Calculated properties

Task: estimate the r²SCAN result for a substitutional Ag impurity at the La site in A-La<sub>2</sub>O<sub>3</sub>.
Answer: Ag displacement from the ideal lattice site, charge state -4 0.64 Å